LAK on r2SCAN geometries gives an O atom (bonded to 1 In and 3 Zn; 2.89 Å from the defect) at an O vacancy holding one H (charge +1; as H on metal; the missing O was bonded to 2 In and 2 Zn; nearest metals Zn at 1.7 Å, In at 2.0 Å, In at 2.6 Å, Zn at 2.8 Å and Zn at 3.0 Å) in amorphous indium gallium zinc oxide with an atomic ratio of In:Ga:Zn = 5:1:6 (remark: such values missed their lab check; a learned potential made the glass) an electric quadrupole coupling constant C_Q of the O-17 nucleus of 2.54 MHz.